## α-cristobalite SiO2(101) with 4.9 single silanols per nm², reaction O-Ru(C5H5)(CO)2* + H2O → O-Ru(OH)(CO)2* + CpH (co-reactant's ligand exchange; following O-H* + RuCpEt(CO)2 → O-Ru(C5H5)(CO)2* + C2H6; the grafted Ru is bonded to one O of the surface), 1.63 nm² cell
HSE06-D3(BJ)//r²SCAN+rVV10 results
remark: r2SCAN+rVV10 missed its lab check on barriers
activation barrier relative to the adsorbed state: 1.94 eV
apparent activation energy (TS relative to the separated reactants): 1.28 eV
reverse activation barrier measured from the adsorbed final state: 0.43 eV
ΔE‡_overall, largest rise from any state to a subsequent one, desorption step included: 3.13 eV

## Ti substituting for Co at the coincidence interface of Si-terminated CoSi2(111) with Ta-terminated WC-type TaN(0001), one solute atom per 0.86 nm², matched at 7:12 surface cells, rotated by 10.9°, TaN strained by -2.2% and -2.2%
GGA-PBEsol results
remark: the same calculation in r2SCAN missed its lab check; an idealized interface, with no sites tried inside the TaN; the conductor would break within itself first
free-surface minus interface segregation energy per solute atom (Rice-Wang, negative = embrittling), with the solute on the CoSi₂ fracture surface: 0.51 eV

## the reaction SiBrCl* → SiBr* + Cl* on Si-terminated HfSi(210) (axes b < c < a)
harmonic transition-state theory on rev-vdW-DF2 results
remark: this method missed its lab check on barriers
log10 k_fwd (s⁻¹) at 200 °C: 11.7
log10 k_fwd (s⁻¹) at 300 °C: 11.9
log10 k_fwd (s⁻¹) at 400 °C: 12.0
log10 of the reverse rate coefficient in s⁻¹ per surface site at 300 °C, for unit coverages of the reacting species: 9.4

## ZB InAs, carbon at an interstitial site (Cᵢ)
HSE results
remark: this charge state isn't settled
r_min(C–As), charge state q = +1: 1.89 Å

## α-Al₂O₃ (space group R-3c), carbon on the aluminum site (C_Al)
r²SCAN results
remark: this charge state isn't settled
r_min(C–O), charge state q = -5: 1.49 Å
displacement of C from the lattice site in charge state -5: 1.76 Å

## Si(100)-(2×1):H with one H per dimer atom, MoCl5 adsorbed, 1.18 nm² cell
r²SCAN+rVV10 results
remark: not checked against measurements
adsorption energy for molecular (undissociated) adsorption, negative if favourable: -0.74 eV

## decomposition of chemisorbed or physisorbed CH₃CH(CH₃)CH₃ to surface-bound CH₃CH(CH₂)CH₃ and H on Al/Sc-terminated Al₃Sc(111)
rev-vdW-DF2 results
remark: this method missed its lab check
E_a from the adsorbed reactant: 1.30 eV
saddle-point energy with respect to the gaseous reactant: 0.86 eV

## gas-phase dissociation V(iPr)Cl3 → V(iPr)Cl2 + Cl
B2GP-PLYP-D3(BJ)//ωB97X-D3(BJ) results
remark: not checked against measurements; spin-contaminated
BDE at 0 K: 3.31 eV

## a 4-layer stack of WSe2 in AbA CaC AbA BcB stacking, sites lettered from the bottom, anions in capitals
r²SCAN+rVV10 results
remark: not checked against measurements
interlayer binding energy per unit area per interface: 21.81 meV/Å^2

## m-ZrO₂, calcium on the zirconium site (Ca_Zr), net spin 1 μB at charge -1 and 0 μB at charge -2
HISS results
remark: one charge is never the lowest (negative U); the host also self-traps holes; such values missed their lab check
E_opt (vertical), hole photoionization to the valence band from charge -1: 2.95 eV

## +2 charge state of a peroxide created by self-trapping of holes in a-In-Ga-O (In-to-Ga ratio of 1 to 2), on atoms within a few Å of an O site at the top of the valence band, originally bonded to Ga at 1.84 Å, Ga at 1.88 Å, Ga at 1.96 Å
r²SCAN results
remark: a learned potential made the glass; not checked against measurements, and a related check on crystals missed; a single hole may be bound too weakly; one site in one model
correlation energy U: -0.21 eV

## Si-O bond breaking by HF(aq) plus H₃O⁺(aq) in SiO₂ modeled as a Si(OSiH₃)(OH)₂-OSiH₃ cluster, 3 further explicit waters, etchant at 1 mol/L, its parts already together, associative path
B3LYP-D4/C-PCM results
remark: this method missed its lab check
Gibbs free energy increase at 25 °C between the two points that define the ωB97M-V barrier: 75.0 kJ mol⁻¹